Computed values

Q: What does r²SCAN give for KBePO4 (potassium beryllium phosphate) (#33)?
A: The refractive indices for light polarised (along a) is 1.549, the refractive indices for light polarised (along b) is 1.547 and the refractive indices for light polarised (along c) is 1.553.